Calculated properties

Compound & Space group & Case & Functional & Result \\
\hline
tetragonal Cs₂GeF₂Cl₄ & I4/mmm & - & HSE06 & calculated largest energy gap near the Fermi level 4.564 eV; calculated energy of the lowest unoccupied state relative to the highest occupied state 4.564 eV \\
VHfTaO6 & P42nm & (100) surface, 4.7 Å film & PBEsol & total magnetic moment per atom 0.22 μB/atom \\
tetragonal ordered Mn₃Al₀.₅Ga₀.₅ & P4/mmm & - & PBEsol & volumetric mass density 7.852 g/cm³; average nearest-neighbor distance ⟨dNN⟩ 2.446 angstrom; mean bond length at the Ga site for 12-fold coordination 2.571 angstrom; mean bond length at the Al site for 12-fold coordination 2.573 angstrom \\
trigonal Sn₇Ge₄Si & P3m1 & neutral point defect V_Ge (site 2 of 4), 36-atom cell & PBEsol & DOS near EF (about ±0.4 eV) 0.255 states/eV per atom \\